First-principles data

monoclinic W2Ta3 intermetallic (C2/m, monoclinic) (in the unit cell of Nb2Ta3) was studied in PBEsol, where its minimum optical phonon frequency ω_min at the Γ point (imaginary modes negative) equals 99.70 1/cm. Within MACE-MPA-0 (machine-learned potential), tetragonal Nb3Au2 intermetallic (I4/mmm, tetragonal) (biaxially strained by -2.4% in the (001) plane) (remark: without LO-TO splitting) is found to have a highest phonon wavenumber at q = 0 (without LO–TO splitting) of 215 1/cm. Within PBEsol, Pt2Al (I4/mmm) is found to have a (ρλ)_ab of 8.914 10⁻¹⁶ Ω m² and a product of resistivity and electron mean free path along the c direction of 8.453 10⁻¹⁶ Ω m². hexagonal La2Zn3Cd intermetallic (P-6m2, hexagonal) was studied in HSE06, where its DOS within ~0.4 eV of E_F equals 0.711 states/eV per atom, its G_H equals 22.40 GPa, its Young's modulus (Voigt–Reuss–Hill average) equals 58.07 GPa, its frequency of the highest optical mode at Γ in the computed cell equals 159.9 1/cm, its isotropic Poisson ratio (VRH) equals 0.296 and its polycrystalline longitudinal sound velocity equals 3.397 km/s. Within r2SCAN+D3(BJ), monoclinic GaClBrI (P21/m, monoclinic) is found to have a m_e* of 0.58 mₑ. Within HSE12, trigonal scandium indium aluminum nitride (ScInAlN3) (P3m1, trigonal) (-1.5% [1-100] uniaxial strain) is found to have a theoretical energy gap of 3.2 eV. monoclinic BaGeAs2O8 (C2/m, monoclinic) was studied in r2SCAN, where its theoretical energy gap equals 3.9 eV. monoclinic thallium barium cadmium oxide (Tl2BaCd2O4) (C2/m, monoclinic) was studied in MACE-MPA-0+D3(BJ) (machine-learned potential) (remark: without LO-TO splitting), where its highest phonon wavenumber at q = 0 (without LO–TO splitting) equals 476 1/cm. Within optB88-vdW, tetragonal AuPd2Zn intermetallic (P4/mmm, tetragonal) is found to have a DOS within ~0.2 eV of E_F of 0.414 states/eV per atom. orthorhombic Hf2Zr2CN3 (Pmm2, orthorhombic) was studied in OFR2, where its DOS within ~0.2 eV of E_F equals 0.307 states/eV per atom. tetragonal beryllium osmium germanide (BeOsGe) (I4mm, tetragonal) was studied in RPA@r2SCAN, where its formation energy equals -0.2 eV atom⁻¹. Within PBEsol+DMFT, ferroelectric LiNbO3 (R3c) (+1% biaxial strain in the (0001) plane) is found to have a maximum long-time d-shell magnetic moment in the paramagnetic phase of 0.047 μ_B and a largest instantaneous d-shell magnetic moment of 1.360 μ_B. trigonal MgCd2STe2 (P3m1, trigonal) was studied in PBEsol (remark: doubtful), where its direction-averaged optical dielectric constant equals 7.503 and its isotropically averaged refractive index n(λ → ∞) equals 2.739. Ba2CaF6 (Immm) was studied in HSE06, where its theoretical lowest direct band-gap energy E_dir equals 8.716 eV. Within AM05, tetragonal CaNbNO2 (P4mm, tetragonal) is found to have an atomic volume of 14 A^3/atom. Within r2SCAN, tetragonal barium lanthanum ruthenium germanide (BaLaRu2Ge2) (P4mm, tetragonal) is found to have an atomic volume of 25 A^3/atom. trigonal BaSrS2O8 (P-3m1, trigonal) was studied in r2SCAN, where its formation energy equals -2.4 eV atom⁻¹. Within HSE06, trigonal LiMgTeI (P3m1, trigonal) (remark: doubtful: it includes the strain energy of another functional's geometry) is found to have a formation energy of -1.2 eV atom⁻¹. rhombohedral beryllium manganese selenide (BeMn3Se4) (R3m, rhombohedral) was studied in HSE06 (remark: not the ground state), where its max. atomic spin moment m_s equals 4.597 μ_B. hexagonal barium copper silicide (BaCuSi) (P63/mmc, hexagonal) was studied in r2SCAN, where its formation energy equals -0.3 eV atom⁻¹. Within HSE06, tetragonal Fe3RuPt4 intermetallic (I4/mmm, tetragonal) (remark: not the ground state; doubtful: the cell and its end members may not have kept one structure) is found to have an energy of mixing ΔE_mix (reference states: FePt and RuPt, both in space group P4/mmm) of -46.91 meV per atom. Within PBEsol, trigonal magnesium thallium bismuth chloride (MgTlBiCl6) (P312, trigonal) (biaxially strained by -2.4% in the (11-20) plane) (remark: without LO-TO splitting) is found to have a highest phonon wavenumber at q = 0 (without LO–TO splitting) of 276 1/cm. Within HSE06+D3(BJ), monoclinic ZrTiSe3S3 (Pm, monoclinic) is found to have a hole conductivity effective mass (directional harmonic mean) of 0.480 mₑ and an energy of mixing ΔE_mix (reference states: ZrTiS6 and ZrTiSe6, both in space group Pm) of 7.851 meV per atom. Within r2SCAN, MnNi3S4 (P-43m) (-2.25% biaxial strain in the (110) plane) (remark: without LO-TO splitting) is found to have a highest phonon wavenumber at q = 0 (without LO–TO splitting) of 445 1/cm. rhombohedral calcium bismuth sulfide (CaBi2S4) (R-3m, rhombohedral) was studied in r2SCAN+rVV10 (remark: without LO-TO splitting), where its highest phonon wavenumber at q = 0 (without LO–TO splitting) equals 284 1/cm. cubic potassium hafnium tantalum oxide (K2HfTaO6) (Fm-3m, cubic) was studied in HSE06, where its theoretical energy gap equals 0.0 eV. Within PET-OMat-S (machine-learned potential), SrCaAuAg (F-43m) is found to have a polycrystalline longitudinal sound velocity of 2.939 km/s, a polycrystalline transverse sound velocity of 1.411 km/s and a θ_D^el of 157.1 K. trigonal Si2GeSn (P3m1, trigonal) (biaxially strained by -3% in the (10-10) plane) was studied in r2SCAN, where its lattice constant c equals 6.556 angstrom, its ρ_calc equals 4.464 g cm⁻³, its mean nearest-neighbor separation equals 2.411 angstrom, its shortest bond length from Sn to its first coordination sphere equals 2.530 angstrom, its distance from Sn to its farthest first-shell neighbor equals 2.547 angstrom and its ε_zz (z normal to the (10-10) plane) equals 1.655 %. tetragonal titanium chromium nitride (TiCrN2) (P4/mmm, tetragonal) was studied in r2SCAN, where its atomic volume equals 9 A^3/atom. Ca3Zn2P4 (C2/m) was studied in GAM, where its formation energy equals -0.5 eV atom⁻¹. Within PBEsol, SrIn5 (P6/mmm) (+1.12% shear strain between [11-20] and [0001]) (remark: without LO-TO splitting) is found to have a highest phonon wavenumber at q = 0 (without LO–TO splitting) of 132 1/cm. trigonal MgYCu2Ga2 intermetallic (P-3m1, trigonal) (in the unit cell of MgYIr2Ga2) was studied in HSE06, where its theoretical energy gap equals 0.0 eV.